DFT results

## Ir (space group Fm-3m), Na on Ir's site
optB86b-vdW on r2SCAN geometries results
remark: not checked against measurements
heat of solution of Na from bulk sodium: 1.51 eV

## AlTiN<sub>2</sub> (space group I4<sub>1</sub>/amd), Si interstitial defect (Si<sub>i</sub>), alloy with an ordered atomic arrangement
r2SCAN meta-GGA results
remark: not checked against measurements; a lower, disordered structure isn't counted
heat of solution of Si from bulk silicon: 9.53 eV

## copper dialuminide (space group I4/mcm), Cr-for-Cu substitution (Cr<sub>Cu</sub>)
r2SCAN meta-GGA results
remark: not checked against measurements
defect formation energy of dissolved Cr, chemical potentials fixed by bulk Cr and bulk Cu: 1.02 eV

## interstitially incorporated Mo in amorphous HfAl<sub>2</sub>O<sub>5</sub>, defect charge +5, E<sub>F</sub> at mid-gap, mean over cells (lowest-energy site in each)
HSE06 on r2SCAN geometries results
remark: not checked against measurements; a learned potential made the glass
solution energy relative to a free Mo atom: -2.87 eV

## one Ba interstitial in organosilicate glass (SiCOH) with one CH3 per Si, defect charge +2, E<sub>F</sub> at mid-gap, mean over cells (lowest-energy site in each)
r2SCAN+rVV10 on r2SCAN geometries results
remark: not checked against measurements; the glass is a bond-switching model
formation energy with μ_Ba = E(bulk Ba): -1.39 eV
solution energy relative to a free Ba atom: -3.58 eV

## amorphous phase of Zr<sub>2</sub>Al<sub>2</sub>O<sub>7</sub>, one He atom, most favorable site in one cell, center to nearest glass atom 2.19 Å before insertion, shortest contact after insertion 2.30 Å for He–O
PBE0-D3(BJ) on r2SCAN+rVV10 geometries results
remark: not checked against measurements; a learned potential made the glass
incorporation energy relative to the isolated gas species (negative if bound): 0.47 eV

## titanium(IV) carbide (space group Fm-3m), Mg interstitial defect (Mg<sub>i</sub>)
RPBE on r2SCAN geometries results
remark: not checked against measurements; it pushes an atom of C off its site
heat of solution of Mg from bulk magnesium: 7.02 eV

## interstitially incorporated Na in amorphous TeO<sub>2</sub>, defect charge +1, E<sub>F</sub> at mid-gap, mean over cells (lowest-energy site in each)
PBEsol on r2SCAN geometries results
remark: not checked against measurements; a learned potential made the glass
formation energy with μ_Na = E(bulk Na): -2.28 eV
solution energy relative to a free Na atom: -3.43 eV

## interstitially incorporated Ru in amorphous Hf<sub>2</sub>Si<sub>2</sub>O<sub>5</sub>N<sub>2</sub>, defect charge -1, E<sub>F</sub> at mid-gap, mean over cells (lowest-energy site in each)
r2SCAN+rVV10 on r2SCAN geometries results
remark: not checked against measurements; a learned potential made the glass
formation energy with μ_Ru = E(bulk Ru): 3.28 eV
solution energy relative to a free Ru atom: -3.39 eV

## TaN (space group P-62m), O trapped at a vacancy of Ta, the lowest of the inequivalent Ta sites, O next to 3 Ta and 6 N, including the vacancy's formation, O taken from H2O with release of H2, removed Ta referred to the pure element
r2SCAN meta-GGA results
remark: not checked against measurements
solution energy without ZPE correction: 3.04 eV
solution energy E<sub>sol</sub> including zero-point energy: 2.85 eV

## an extra Cu atom in amorphous Pd80Si20, relaxed from the largest voids, mean over sites
r2SCAN meta-GGA results
remark: not checked against measurements; a learned potential made the glass
formation energy with μ_Cu = E(bulk Cu): 0.37 eV

## excess Na atom dissolved in OSG (SiCOH) with 1 methyl : 3 Si, defect charge +1, E<sub>F</sub> at mid-gap, mean over cells (lowest-energy site in each)
r2SCAN meta-GGA results
remark: not checked against measurements; the glass is a bond-switching model
formation energy with μ_Na = E(bulk Na): -1.44 eV
solution energy relative to a free Na atom: -2.52 eV

## Mo (space group Im-3m), interstitial Br, most stable site, Br taken from HBr with release of H2
PBEsol on rescaled r2SCAN geometries results
remark: not checked against measurements; the small cell strains the interstitial, raising its energy
solution energy without ZPE correction: 8.57 eV
solution energy E<sub>sol</sub> with r²SCAN ZPE: 8.59 eV

## interstitially incorporated Zr in amorphous Ti<sub>42</sub>C<sub>17</sub>N<sub>41</sub>, relaxation started from the biggest holes in the network, averaged over sites
r2SCAN meta-GGA results
remark: not checked against measurements; a learned potential made the glass
formation energy with μ_Zr = E(bulk Zr): -1.98 eV

## interstitially incorporated Co in amorphous SiO<sub>2</sub>, defect charge -1, E<sub>F</sub> at mid-gap, mean over cells (lowest-energy site in each)
DD-PBE0 on r2SCAN geometries results
remark: not checked against measurements; a learned potential made the glass
solution energy relative to a free Co atom: 2.53 eV

## an extra Si atom in amorphous TiN, relaxed from the largest voids, mean over sites
PBEsol on r2SCAN geometries results
remark: not checked against measurements; a learned potential made the glass; the glass settled further at some sites
formation energy with μ_Si = E(bulk Si): 0.06 eV